## CaGe₂O₈Sr₃ in Amm2
WC results
remark: doubtful: it includes the strain energy of another functional's geometry
energy of mixing ΔE_mix (reference states: Ca₂GeO₄ and Sr₂GeO₄, both in space group I4/mmm): 7.865 meV/atom